With r2SCAN, we obtain for Li2ZnTi3O8 (space group R3m, no. 160) a computed bandgap of 2.87 eV. Calculations on RbGaSbH (space group P3m1, no. 156) with DD-RSH-CAM with spin-orbit coupling yield a computed bandgap of 1.47 eV.